gadolinium aluminum carbide (Gd₃AlC) (space group Pm-3m, cubic), biaxial ε_∥ = -1.2%, (001) plane
functional: SevenNet-0 (machine-learned potential)
remark: without LO-TO splitting
highest optical phonon frequency at Γ: 419 cm^-1

Zr₄In₂CO (space group P-3m1, trigonal)
functional: PET-OMat-S (machine-learned potential)
remark: without LO-TO splitting
highest optical phonon frequency at Γ: 572 cm^-1

W₂Si₃C₅ (space group P3m1, trigonal)
functional: HSE
remark: without LO-TO splitting
highest optical phonon frequency at Γ: 824 cm^-1

Mg₃ZnSTe₃ (space group R3m, rhombohedral), lattice parameters set to Cd₃ZnSTe₃ values
functional: GGA-PBEsol
remark: without LO-TO splitting
highest optical phonon frequency at Γ: 342 cm^-1

bismuth gallium oxide (BiGaO₃) (space group Cm, monoclinic), under 9 GPa pressure
functional: GGA-PBEsol
remark: without LO-TO splitting
highest optical phonon frequency at Γ: 671 cm^-1

cesium lanthanum telluride (CsLaTe₂) (space group R3m, rhombohedral)
functional: PET-OMat-S+D3(BJ) (machine-learned potential)
remark: without LO-TO splitting
highest optical phonon frequency at Γ: 141 cm^-1

ScTaN₂O (space group Ima2, orthorhombic)
functional: GGA-PBEsol
remark: without LO-TO splitting
highest optical phonon frequency at Γ: 923 cm^-1

cadmium mercury zinc oxide (Cd₂HgZn₃O₆) (space group P3m1, trigonal)
functional: r²SCAN
remark: without LO-TO splitting
highest optical phonon frequency at Γ: 580 cm^-1

beryllium zinc telluride (BeZn₃Te₄) (space group P3m1, trigonal)
functional: GGA-PBEsol
remark: without LO-TO splitting
highest optical phonon frequency at Γ: 461 cm^-1

scandium gallium nitride (Sc₂GaN₃) (space group I4/mmm, tetragonal), under 9 GPa pressure
functional: r²SCAN
remark: without LO-TO splitting
highest optical phonon frequency at Γ: 703 cm^-1

Pb₃SnSeTe₃ (space group P4/mmm, tetragonal), biaxial ε_∥ = +2%, (001) plane
functional: GAM
remark: without LO-TO splitting
highest optical phonon frequency at Γ: 108 cm^-1

tantalum telluride (TaTe₄) (space group P4/mcc, tetragonal), uniaxial strain ε = -0.8% along [001]
functional: optB88-vdW
remark: without LO-TO splitting
highest optical phonon frequency at Γ: 172 cm^-1

MgTe (space group P42/mnm), at 0.5 GPa
functional: GGA-PBEsol
remark: without LO-TO splitting
highest optical phonon frequency at Γ: 276 cm^-1

Ti₄GeC₂S (space group P-6m2, hexagonal)
functional: GGA-PBEsol
remark: without LO-TO splitting
highest optical phonon frequency at Γ: 636 cm^-1

Nb3Sc2Zn (space group P4/mmm)
functional: r²SCAN
remark: without LO-TO splitting
highest optical phonon frequency at Γ: 216 cm^-1

Pt₂CuZn intermetallic (space group P4/mmm, tetragonal)
functional: HISS
remark: without LO-TO splitting
highest optical phonon frequency at Γ: 219 cm^-1

InAl₄P₃As₂ (space group Imm2, orthorhombic), biaxial ε_∥ = -3.6%, (001) plane
functional: r²SCAN
remark: without LO-TO splitting
highest optical phonon frequency at Γ: 469 cm^-1

rubidium yttrium indium fluoride (RbYIn₂F₆) (space group R3, rhombohedral), under 3 GPa pressure
functional: PET-OMat-S (machine-learned potential)
remark: without LO-TO splitting
highest optical phonon frequency at Γ: 450 cm^-1

PdCu4Sb (space group F-43m), at 12 GPa
functional: GGA-PBEsol
remark: without LO-TO splitting
highest optical phonon frequency at Γ: 386 cm^-1

Ta2Sn (space group I4/mmm)
functional: r²SCAN
remark: without LO-TO splitting
highest optical phonon frequency at Γ: 197 cm^-1

Sc₆Bi₂PS₃ (space group C2/m, monoclinic)
functional: HSE
remark: without LO-TO splitting
highest optical phonon frequency at Γ: 316 cm^-1

barium osmium oxide (BaOsO₃) (space group Pm-3m, cubic), under 4 GPa pressure
functional: GGA-PBEsol
remark: without LO-TO splitting
highest optical phonon frequency at Γ: 633 cm^-1

Hf₂Rh intermetallic (space group I4/mcm, tetragonal)
functional: GGA-PBEsol
remark: without LO-TO splitting
highest optical phonon frequency at Γ: 222 cm^-1

hafnium niobium nitride (Hf₃NbN₃) (space group R3m, rhombohedral)
functional: GGA-PBEsol
remark: without LO-TO splitting
highest optical phonon frequency at Γ: 587 cm^-1